Formula & Space group & System & Method & Result \\
\hline
Cd2PtAg & P4/mmm, no. 123 & lattice fixed to that of Mg2PtAg & DFT (r2SCAN) & density of states N(E) averaged over approximately E_F ± 0.2 eV 0.289 states/eV per atom; mean Fermi velocity ⟨v_F⟩ 10.74 10⁵ m/s; free-carrier plasma energy averaged over all directions 7.777 eV; in-plane Drude plasma frequency 8.314 eV; ħω_p,c 6.571 eV; orientation-averaged ρλ product 9.682 10⁻¹⁶ Ω m² \\
TaNbCN & Pmma & - & r²SCAN+rVV10 & density of states N(E) averaged over approximately E_F ± 0.2 eV 0.429 states/eV per atom \\
ZrPd3 & Pm-3m, no. 221 & - & optB86b-vdW & density of states N(E) averaged over approximately E_F ± 0.2 eV 0.421 states/eV per atom; mean Fermi velocity ⟨v_F⟩ 2.510 10⁵ m/s \\
WNi2 & Immm, no. 71 & - & hybrid DFT (HSE06) & density of states N(E) averaged over approximately E_F ± 0.2 eV 0.381 states/eV per atom; mean Fermi velocity ⟨v_F⟩ 6.528 10⁵ m/s \\